Calculated properties

the second transition state in the aqueous cleavage of the Mo-N bond of MoO2(OH)-NHMoO2OH (a cluster model of the oxidised surface of a nitride of Mo) by H2O2 (keeping its O-O bond), 3 further explicit waters, etchant at 1 mol/L, a path on which the metal first binds the new group; at this point: H transfer by ωB97M-V/SMD//B3LYP-D4 => Mo-N Wiberg bond order (bond to the leaving group) 0.23, IAO-derived charge of the molybdenum center 1.86 e, IAO partial charge of the leaving nitrogen atom -0.97 e
additional F atom in a-TaN, mean across simulation boxes, uncorrected for zero-point motion by PBEsol on rescaled r2SCAN geometries (remark: not checked against measurements; a most stable site has a host atom moved to another place, and a lower one may have been missed; an unconverged hop may be higher; leaves out a cell with no converged saddle; for H in metallic glasses such barriers are mostly above the measured ones; a learned potential made the glass) => activation energy for diffusion 2.89 eV
GaN, Mn_{Ga}-V_{N} complex, charge +2, spin 3/2, about Cs symmetry, nucleus: Ga with 4 N at 1.93 to 1.95 Å, 3.24 Å from the atom with the most spin, mean of 2 alike by PBEsol on HSE06 geometries (remark: may be spin-contaminated) => ⁶⁹Ga quadrupole coupling constant -6.54 MHz, atomic spin population (Voronoi partitioning) 0.017 electrons
CH3CH2I* → C2H5* + I* on Ir(111) with 4.8 × 10¹⁴ I atoms/cm² present beforehand, surface cell area 1.03 nm² by RPBE//rev-vdW-DF2 (remark: further bonds break past the saddle; the reactant is unbound in this method, so this means little) => activation energy (Ea) relative to the adsorbed reactant state 0.63 eV
a-InGaZnO (In:Ga:Zn = 5:1:6), Zn atom (bonded to 4 O; 3.82 Å from the defect) at an O vacancy (charge +2; the missing O was bonded to 2 In and 2 Zn; nearest metals Zn at 2.1 Å, In at 2.2 Å, In at 2.6 Å, Zn at 2.8 Å and Zn at 3.1 Å) by r2SCAN (remark: such values missed their lab check; a learned potential made the glass) => ⁶⁷Zn C_Q -10.8 MHz, EFG tensor asymmetry 0.36
NO adsorbed on Si(100)-(2×1), with one NH2 and one H on each dimer, and every NH2 on the same side of the row, coverage 0.85 per nm², intact by r2SCAN+rVV10 (remark: at best metastable, as a reacted form is lower in r2SCAN+rVV10) => minimum H-bond length, surface N-H···N (H···acceptor distance) 2.26 angstrom, largest N-O bond length change upon adsorption 0.008 angstrom
BP (F-43m) at 6.25% Si occupancy of the P site (2.7×10²¹ Si atoms per cm³), neutral dopants arranged periodically, fixed undoped r2SCAN cell, without spin-orbit interaction by r2SCAN (remark: not checked against measurements) => Fermi energy below the valence band edge for jellium doping of the pure host to the same hole density 0.550 eV
reaction Mo(CH2CHCH2)Cp(CO)2* → MoCp(CO)2* + CH2CHCH2* on Mo(321) precovered with 1.8 CH2CHCH2 per nm², surface cell area 1.67 nm² by harmonic transition-state theory on r2SCAN+rVV10//rev-vdW-DF2 (remark: the same calculation in rev-vdW-DF2 missed its lab check on clean surfaces' barriers; the barrier may be far too high, as the path may not begin at the reactant's lowest pose; the layer rearranges into a higher form than its reference, and a lower one may exist; the search may have missed a lower arrangement of the layer; the saddle is mainly another motion than the bond's breaking; may be too fast, as any rise to the separated fragments isn't counted) => log10(sr) at 300 °C, with sr the reactive sticking coefficient without blocking by the layer 0.0
cubic Sc2O3 (space group Ia-3), Al on Sc's site next to a vacancy of O, charge +2, C1 symmetry, atom: the defect's Al, with 5 O as neighbours by RPBE at r2SCAN's lattice (remark: the structure may be metastable in r2SCAN) => highest single-atom vibrational wavenumber with all other atoms frozen 453 cm-1
reaction N2H4* → 2 NH2* on Ru(0001) precovered with 1.3 dmbd per nm², 1.59 nm² cell, dmbd: 2,3-dimethylbutadiene by rev-vdW-DF2 => N–N separation in the transition state of the bond undergoing scission 1.84 angstrom, ν_imag of the transition state (magnitude, slab frozen) 438 cm-1, Q_ads^TS (Bader, net) -0.11 e, ZPE correction to Ea,fwd -0.10 eV
the reactant complex of the gas-phase oxidative addition IrCl(CO)2 + HI → IrHClI(CO)2, singlet by ωB97M-V//ωB97X-D3(BJ) (remark: not checked against measurements) => relative enthalpy ΔH at 298 K (isolated reactants taken as zero) -74.8 kJ/mol
cassiterite (SnO2), Pd_{Sn}, charge +1, spin 1/2, about C2v symmetry, nucleus: Sn with 6 O at 2.06 to 2.07 Å, 3.71 Å from the atom with the most spin, mean of 2 alike by PBEsol on HSE06 geometries (remark: the isotropic part lacks core polarization) => isotropic component of the tin-119 hyperfine tensor 16.4 MHz, ¹¹⁹Sn dipolar hyperfine coupling T (A∥ = a_iso + 2T) -0.32 MHz
Ta2AlC (space group P63/mmc), Zn migration by the interstitial mechanism by r2SCAN => local magnetic moment on Zn in the transition state 0 μ_B, relaxation volume at the saddle point 10.8 Å3, shortest Zn-Al interatomic distance at the saddle point 2.27 angstrom, shortest Zn-Ta interatomic distance at the saddle point 2.58 angstrom
hexagonal SiC (space group P6_3mc), O_i at the 30° Si-core Shockley partial in the basal plane, 4H polytype, Burgers vector 1/3⟨1-100⟩, line along ⟨11-20⟩, glide plane (0001), core structure: glide set, with its core atoms paired along the line, one defect per 12.3 Å of line by HSE06 on r2SCAN geometries (remark: the same calculation in r2SCAN missed its lab check in Si) => defect–dislocation interaction energy, attraction counted as positive, Fermi energy 0.72 eV above the valence band edge 2.54 eV, defect–dislocation interaction energy, attraction counted as positive, Fermi energy 2.96 eV above the valence band edge 1.63 eV
monoclinic ZrO2 (space group P2_1/c), Bi_{Zr}, total magnetization (μB): 0 for q = +1, 1 for q = 0 by HSE06 + one-dimensional multiphonon theory (remark: one charge is never the lowest (negative U); from an extrapolated curve; other routes probably dominate; such values missed their lab check badly, and real capture can be far faster) => direct nonradiative multiphonon electron capture cross section at T = 300 K, initial charge state +1 4.8e-21 cm², direct nonradiative multiphonon electron capture cross section at T = 150 K, initial charge state +1 2.2e-21 cm², direct nonradiative multiphonon electron capture cross section at T = 450 K, initial charge state +1 2.4e-20 cm², electron trapping coefficient at 300 K via direct multiphonon emission, trap charge state +1 prior to capture 3.2e-14 cm³/s, activation energy of the electron capture cross-section near 300 K, charge state +1 0.08 eV
a Ge dangling bond (backed by two Ge and one Si) near the interface of SiO2 on relaxed Si0.25Ge0.75(001), 0.5 Å into the Si0.25Ge0.75 from interface 2, total charge 0, reaction: Ge• + H2O → Ge-OH + H by r2SCAN+rVV10 (remark: one path at one site in one model; the released atom ends up bonded, not free; an end point may not be fully relaxed; more than one step, with one saddle converged; not checked against measurements) => ΔETS vs. DB⁰ + H2O(g) 1.36 eV
interstitial H near the interfaces of the Si(001)/SiO2/Hf0.5Zr0.5O2 stack, 0.7 Å into the amorphous SiO2 from interface 2, the first interface of SiO2 with Hf0.5Zr0.5O2, bonded to 1 O at charge +1, bonded to 1 Hf + 1 Zr at charge -1 by TASK (remark: one site in one model; its depth differs with its charge; the same calculation in HSE06 missed its lab check) => trap energy ET − EV for the +1/-1 transition, referenced to the Si valence band 0.10 eV
gas-phase ligand exchange Ir(hfac)(CO)2 + Si2H6 → IrH(CO)2 + CF3C(O)CHC(CF3)OSiH2SiH3, hfac: hexafluoroacetylacetonate by PW6B95-D3(BJ)//ωB97X-D3(BJ) (remark: not checked against measurements) => ΔH_rxn at 298 K 141.7 kJ/mol
zinc-blende GaAs (space group F-43m), Ga on As's site next to N on As's site, charge +1, spin 1/2, about C1 symmetry, nucleus: Ga with 1 N at 2.03 Å, 1 Ga at 2.46 Å and 2 As at 2.54 to 2.58 Å, 2.46 Å from the atom with the most spin by r2SCAN on HSE06 geometries (remark: rough, as it's sensitive to the k-mesh; the isotropic part lacks core polarization; in a test radical the isotropic part was over 25% off the all-electron value) => A_iso(⁶⁹Ga) 53.5 MHz, ⁶⁹Ga anisotropic hyperfine parameter b (A∥ = a + 2b) 14.4 MHz
[Fe(C2H4NO2)2(H2O)2]⁺(aq) + C2H4NO2⁻(aq) ⇌ [Fe(C2H4NO2)3](aq) + 2 H2O, ligand, in any protonation state: glycinate by LC-ωPBE-D3(BJ)/SMD//B3LYP-D4 with no outer waters (remark: the same calculation in ωB97M-V/SMD missed its lab check; the method's mean absolute error on like measurements is 10.4 log units) => log10 of the stability constant at 25 °C 17.7
Ge(100)-(2×1), with one OH and one H on each dimer, and every OH on the same side of the row, surface O atom (bonded to Ge, and to Si of the adsorbate; 0.1 Å above the adsorbate-free surface's top heavy atom) beside the adsorbed product of the step O-H* + SiCl4 → O-SiCl3* + HCl, coverage 0.78 per nm² by r2SCAN on r2SCAN+rVV10 geometries (remark: the product may have lower forms) => ground-state Bader charge of O -1.46 e, net Bader charge of the core-ionized oxygen atom, core-hole charge included -0.86 e
theta-Al2O3 (-201) slab model (space group C2/m, 4 cation layers, no substrate), hkl relative to a 11.8 Å × 2.9 Å × 5.6 Å cell, unpassivated by HSE06 on r2SCAN+rVV10 geometries (remark: not checked against measurements) => E_surf (mean of both faces) 1.29 J/m2
the reaction HCHO* → CH2* + O* on Rh(111) precovered with 1.9 acac per nm², 1.57 nm² cell, acac: acetylacetonate by harmonic transition-state theory on optB88-vdW//rev-vdW-DF2 (remark: the same calculation in rev-vdW-DF2 missed its lab check on clean surfaces' barriers; any barrier to entering the layer is left out) => log10(sr) at 300 °C, with sr the reactive sticking coefficient without blocking by the layer -3.7
Q³ α-cristobalite SiO2(101) surface (4.9 SiOH nm⁻²), band of the bend of OH bonded to B (mixed with the Si-O stretch of O bonded to B and Si; B-O stretch of O bonded to B and Si; the higher in wavenumber of 2 such; one mode per cell) at the reacting site before the step B-O-H* + HfCl4 → B-O-HfCl3* + HCl (earlier: BCl3 binds at O-H and loses Cl as HCl, then H2O replaces the grafted group's Cl with OH, releasing HCl (twice)), cell area 1.6 nm² by r2SCAN+rVV10 (remark: not checked against measurements) => out-of-plane IR intensity per cell 80 km/mol
the aqueous oxidation of the Si-H bond of Si(OSiH3)(SiH3)2-H (a cluster model of silicon's native oxide) by ClO⁻, 3 further explicit waters, etchant at 1 mol/L, multistep oxidation by ωB97M-V/C-PCM//B3LYP-D4 (remark: this method missed its lab check; no saddle was found, so a constrained structure stands in for it; in ωB97M-V/SMD it lies below a neighboring minimum, so is no barrier from that side) => activation free energy from the separated reactants to the first transition state (Si–O bond formation) at 25 °C 20.4 kJ/mol
AlClI adsorbed on the (100) facet of NiAl with Al as the terminating layer by RPBE//rev-vdW-DF2 (remark: the same calculation in rev-vdW-DF2 missed its lab check; some starts fell apart, so it may be short-lived) => formation energy referenced to solid Al and gas-phase HCl, HI and H2 -3.21 eV
reaction HI* + O* → OH* + I* on Al/Cu-terminated η2-CuAl(001) (axes b < c < a) by harmonic transition-state theory on rev-vdW-DF2 (remark: this method missed its lab check on barriers) => base-10 logarithm of the per-site forward rate constant in s⁻¹ at 200 °C and unit coverages 9.7, base-10 logarithm of the per-site forward rate constant in s⁻¹ at 300 °C and unit coverages 10.3, base-10 logarithm of the per-site forward rate constant in s⁻¹ at 400 °C and unit coverages 10.7, log10 of the reverse rate coefficient in s⁻¹ per surface site at 300 °C, for unit coverages of the reacting species -2.9
MoSi2 (space group I4/mmm), K on Si's site by PBEsol on r2SCAN geometries (remark: not checked against measurements; may not be converged with the cell's size) => solution energy of K relative to bulk K and bulk Si 6.56 eV
Si-substituted GaAlAs2 (P-4m2, 12.5% of the Ga sublattice, dopant concentration 1.4×10²¹ cm⁻³), ordered-alloy model without spin-orbit coupling, periodic arrangement of neutral dopant atoms, undoped bulk r2SCAN cell dimensions by TASK on r2SCAN geometries (remark: not checked against measurements) => n/ND 1
reaction Co(iPr-amd)2(g) + 2 SiCl4(g) + H2(g) → CoSi2(s) + 6 C2H4(g) + 4 HCN(g) + 8 HCl(g), iPr-amd: N,N'-diisopropylacetamidinate by ωB97M(2) with measured sublimation enthalpies and rev-vdW-DF2's formation energy of the solid (remark: the same calculation in ωB97M-V missed its lab check) => ΔH_298K for the reaction 15.02 eV
a-InGaZnO (In:Ga:Zn = 3:1:1), Zn atom (neighbours O at 2.11, 2.14, 2.15, 2.23 and 2.26 Å; H at 1.80 Å; nearest metal Zn at 3.10 Å; 1.8 Å from the defect) at an O vacancy holding one H (charge -1; as H on metal; the missing O was bonded to 2 In, 1 Ga and 1 Zn; nearest metals Zn at 2.0 Å, Ga at 2.1 Å, In at 2.3 Å, In at 2.5 Å and In at 3.2 Å) by LAK ΔSCF on r2SCAN geometries (remark: not checked against measurements; a learned potential made the glass; it may ionize in a larger cell; metals trap two of the electrons, and in HSE06 such forms are almost never as stable as charge +1; without the cell's charged background, about 0.2 eV higher per unit of positive charge) => Zn 2p BE shift vs. mean Zn BE of the defect-free film 0.01 eV
rutile TiO2 (space group P4_2/mnm), Mn_{Ti}, total magnetization (μB): 4 for q = -1, 5 for q = -2 by HSE06 (remark: depends on the cell's size; such values missed their lab check) => reorganisation energy λ for q = -1, starting at the q = -2 equilibrium geometry 1.30 eV, electron–phonon coupling strength (Huang–Rhys factor) in charge state -1, from the geometry of charge state -2 32, effective harmonic phonon energy of the q = -1 potential energy curve in the -1/-2 configuration coordinate diagram 36 meV, reorganisation energy λ for q = -2, starting at the q = -1 equilibrium geometry 1.22 eV, electron–phonon coupling strength (Huang–Rhys factor) in charge state -2, from the geometry of charge state -1 32, effective harmonic phonon energy of the q = -2 potential energy curve in the -1/-2 configuration coordinate diagram 33 meV